Simulation summary

When Ti₂ZrMoSe₃S₅ (Cm) is calculated with MS1, the magnetic moment is 0.17 μB per atom.